Task: estimate the GFN1-xTB (tight binding) result for monoclinic Ge9C in Cm, monoclinic (+1.5% biaxial strain in the (010) plane).
Answer: V/N 22.1 Å³/atom

Task: estimate the PBE result for monoclinic Co3Ni2Si10 in C2/m, monoclinic (+2.4% biaxial strain in the (001) plane).
Answer: V/N 13.3 Å³/atom

Q: What does PBE give for InAuO in Cmme (at 3 GPa)?
A: The V/N is 19.9 Å³/atom.

Task: estimate the r2SCAN result for tetragonal Ba3ZrSn2O9 in P4/mmm, tetragonal.
Answer: V/N 14.4 Å³/atom